When an O atom (bonded to 1 In, 1 Ga and 2 Zn; to 1 In, 1 Ga and 1 Zn without the defect; 2.52 Å from the defect) at an O vacancy holding one H (charge +1; as H on metal; the missing O was bonded to 3 In and 1 Zn; nearest metals Zn at 2.1 Å, In at 2.1 Å, In at 2.6 Å, In at 2.8 Å and Ga at 3.0 Å) in am-InGaZnO4 is calculated with DFT-r2SCAN (remark: such values missed their lab check; a learned potential made the glass; the structure isn't a minimum in HSE06), the electric quadrupole coupling constant C_Q of the O-17 nucleus is 2.78 MHz and the EFG tensor asymmetry is 0.29.